{"compound": "one Nb atom on free-standing monolayer 1H-WSe2 with one Se vacancy in the upper face", "method": "r2SCAN+rVV10", "remark": "this method missed its lab check; the top is a crossing of two electronic states", "penetration transition-state energy vs. free atom [eV]": -1.32, "relative energy of the pass-through transition state (zero: Nb atom in its bulk) [eV]": 5.44, "ΔETS for passing through the sheet (ref. adatom on pristine sheet) [eV]": 0.38}
{"compound": "one Cr atom on free-standing pristine monolayer InSe", "method": "r2SCAN+rVV10", "remark": "this method missed its lab check; the top is a crossing of two electronic states", "penetration transition-state energy vs. free atom [eV]": -0.69, "relative energy of the pass-through transition state (zero: Cr atom in its bulk) [eV]": 3.05}
{"compound": "Nb single atom + V_Se(top) in free-standing 1T-PtSe2 monolayer", "method": "RPBE on r2SCAN+rVV10 geometries", "remark": "the same calculation in r2SCAN+rVV10 missed its lab check", "penetration transition-state energy vs. free atom [eV]": -2.67}
{"compound": "isolated Mo atom on suspended single-layer h-BN containing a hexavacancy whose 6 edge atoms are each passivated by one H", "method": "RPBE on r2SCAN+rVV10 geometries", "remark": "the same calculation in r2SCAN+rVV10 missed its lab check; the top is a crossing of two electronic states", "penetration transition-state energy vs. free atom [eV]": 0.68, "ΔETS for passing through the sheet (ref. adatom on pristine sheet) [eV]": 0.56}
{"compound": "one Fe atom on free-standing graphene with a six-atom hole (one ring) whose 6 rim atoms each carry one H", "method": "rev-vdW-DF2 on r2SCAN+rVV10 geometries", "remark": "the same calculation in r2SCAN+rVV10 missed its lab check; a lower path may be missing", "penetration transition-state energy vs. free atom [eV]": 0.17, "ΔETS for passing through the sheet (ref. adatom on pristine sheet) [eV]": 0.72}
{"compound": "single Cu atom on Se-deficient freestanding monolayer 1T-PtSe2, with a closest pair of Se atoms removed from the top and bottom surfaces", "method": "rev-vdW-DF2 on r2SCAN+rVV10 geometries", "remark": "the same calculation in r2SCAN+rVV10 missed its lab check; may not be converged", "penetration transition-state energy vs. free atom [eV]": -2.49, "ΔETS for passing through the sheet (ref. adatom on pristine sheet) [eV]": -0.75}
{"compound": "one Hf atom on free-standing monolayer 1T-ZrS2 with one S vacancy in the upper face", "method": "RPBE on r2SCAN+rVV10 geometries", "remark": "the same calculation in r2SCAN+rVV10 missed its lab check; may not be converged", "penetration transition-state energy vs. free atom [eV]": -3.36, "ΔETS for passing through the sheet (ref. adatom on pristine sheet) [eV]": 1.61}
{"compound": "one Ir atom on substrate-free monolayer 1H-WS2 with an isolated O_S point defect in the top S sublayer", "method": "HSE06+rVV10 on r2SCAN+rVV10 geometries", "remark": "the same calculation in r2SCAN+rVV10 missed its lab check", "penetration transition-state energy vs. free atom [eV]": 0.58, "ΔETS for passing through the sheet (ref. adatom on pristine sheet) [eV]": 3.27}
{"compound": "single In atom on freestanding pristine monolayer HfSe2 in the 1T phase", "method": "rev-vdW-DF2 on r2SCAN+rVV10 geometries", "remark": "the same calculation in r2SCAN+rVV10 missed its lab check; may not be converged", "penetration transition-state energy vs. free atom [eV]": 2.21}
{"compound": "lone tungsten adatom on suspended monolayer graphene with a single C vacancy whose 3 bordering atoms are all nitrogen substitutionals", "method": "RPBE on r2SCAN+rVV10 geometries", "remark": "the same calculation in r2SCAN+rVV10 missed its lab check", "penetration transition-state energy vs. free atom [eV]": -2.28, "ΔETS for passing through the sheet (ref. adatom on pristine sheet) [eV]": -2.22}
{"compound": "Y single atom + V_S(top) in free-standing 1H-NbS2 monolayer", "method": "r2SCAN+rVV10 on rev-vdW-DF2 geometries", "remark": "this method missed its lab check; noisy, as this method makes the sheet falsely magnetic", "penetration transition-state energy vs. free atom [eV]": -3.47, "ΔETS for passing through the sheet (ref. adatom on pristine sheet) [eV]": 3.56}
{"compound": "single Hf atom on S-deficient freestanding monolayer 1T-PtS2, with a closest pair of S atoms removed from the top and bottom surfaces", "method": "r2SCAN+rVV10", "remark": "this method missed its lab check; may not be converged; the empty opening is metastable", "penetration transition-state energy vs. free atom [eV]": -7.93, "relative energy of the pass-through transition state (zero: Hf atom in its bulk) [eV]": -1.24, "ΔETS for passing through the sheet (ref. adatom on pristine sheet) [eV]": -2.10}
{"compound": "isolated Re atom on suspended single-layer h-BN containing a hexavacancy whose 6 edge atoms are each passivated by one H", "method": "HSE06+rVV10 on r2SCAN+rVV10 geometries", "remark": "the same calculation in r2SCAN+rVV10 missed its lab check; the path didn't fully converge; a second code binds it more weakly", "penetration transition-state energy vs. free atom [eV]": 0.11}
{"compound": "one Nb atom on free-standing graphene with a four-atom hole (one C and its three neighbours) whose 6 rim atoms each carry one H", "method": "rev-vdW-DF2 on r2SCAN+rVV10 geometries", "remark": "the same calculation in r2SCAN+rVV10 missed its lab check", "penetration transition-state energy vs. free atom [eV]": -3.13, "ΔETS for passing through the sheet (ref. adatom on pristine sheet) [eV]": -1.66}
{"compound": "isolated Ag atom on substrate-free 1H-MoS2 single layer with two side-by-side through-thickness S divacancies", "method": "rev-vdW-DF2 on r2SCAN+rVV10 geometries", "remark": "the same calculation in r2SCAN+rVV10 missed its lab check", "penetration transition-state energy vs. free atom [eV]": 0.53, "ΔETS for passing through the sheet (ref. adatom on pristine sheet) [eV]": 1.24}
{"compound": "isolated Pt atom on suspended single-layer h-BN containing a hexavacancy whose 6 edge atoms are each passivated by one H", "method": "r2SCAN+rVV10", "remark": "this method missed its lab check; the highest hop lies on one face, not in the crossing", "penetration transition-state energy vs. free atom [eV]": -1.33, "relative energy of the pass-through transition state (zero: Pt atom in its bulk) [eV]": 4.78, "ΔETS for passing through the sheet (ref. adatom on pristine sheet) [eV]": 0.38}
{"compound": "one Mo atom on free-standing monolayer 1H-MoS2 with one S vacancy in the top face, under 4% biaxial tensile strain", "method": "r2SCAN+rVV10", "remark": "this method missed its lab check; the top is a crossing of two electronic states; a lower path may be missing", "penetration transition-state energy vs. free atom [eV]": -2.11, "relative energy of the pass-through transition state (zero: Mo atom in its bulk) [eV]": 3.88, "ΔETS for passing through the sheet (ref. adatom on pristine sheet) [eV]": -0.43}
{"compound": "InSe monolayer, free-standing, with one top-side Se point vacancy and one Hf atom", "method": "rev-vdW-DF2 on r2SCAN+rVV10 geometries", "remark": "the same calculation in r2SCAN+rVV10 missed its lab check; may not be converged; the atom pulls one of the sheet's from its place; the highest hop lies on one face, not in the crossing", "penetration transition-state energy vs. free atom [eV]": -4.04, "ΔETS for passing through the sheet (ref. adatom on pristine sheet) [eV]": 0.71}
{"compound": "one Ru adatom on free-standing monolayer h-BN with a tetravacancy (one N and its three neighbours removed) with O substituted at all 6 rim sites", "method": "RPBE on r2SCAN+rVV10 geometries", "remark": "the same calculation in r2SCAN+rVV10 missed its lab check; the top is a crossing of two electronic states", "penetration transition-state energy vs. free atom [eV]": 0.87, "ΔETS for passing through the sheet (ref. adatom on pristine sheet) [eV]": 1.22}
{"compound": "free-standing 1H-WS2 monolayer with one top-face S monovacancy and a single Br atom on the sheet", "method": "HSE06-D3(BJ) on r2SCAN+rVV10 geometries", "remark": "r2SCAN+rVV10 missed the one such barrier measured; bonds of the sheet break open; partly strain, at r2SCAN+rVV10's lattice constant", "energy of the membrane-crossing transition state relative to the separated atom and sheet [eV]": 5.99, "energy relative to ½ Br2 (at the transition state for passing through) [eV]": 7.14}
{"compound": "Mg single atom + V_S(top) in free-standing 1T-HfS2 monolayer", "method": "RPBE on r2SCAN+rVV10 geometries", "remark": "the same calculation in r2SCAN+rVV10 missed its lab check; may not be converged", "penetration transition-state energy vs. free atom [eV]": 1.74, "ΔETS for passing through the sheet (ref. adatom on pristine sheet) [eV]": 2.69}
{"compound": "Ti single atom + V_S(top) in free-standing 1T-PtS2 monolayer", "method": "HSE06+rVV10 on r2SCAN+rVV10 geometries", "remark": "the same calculation in r2SCAN+rVV10 missed its lab check; the top is a crossing of two electronic states", "penetration transition-state energy vs. free atom [eV]": -3.44}
{"compound": "one Mn atom on free-standing monolayer 1T-PtS2 with two S vacancies, one in each face and as close as they can be", "method": "r2SCAN+rVV10", "remark": "this method missed its lab check; the empty opening is metastable", "penetration transition-state energy vs. free atom [eV]": -3.11, "relative energy of the pass-through transition state (zero: Mn atom in its bulk) [eV]": 0.35, "ΔETS for passing through the sheet (ref. adatom on pristine sheet) [eV]": -0.23}
{"compound": "Ir on free-standing pristine 1L 1H-WSe2 under +2% biaxial strain (tensile)", "method": "rev-vdW-DF2 on r2SCAN+rVV10 geometries", "remark": "the same calculation in r2SCAN+rVV10 missed its lab check; may not be converged", "penetration transition-state energy vs. free atom [eV]": -2.43}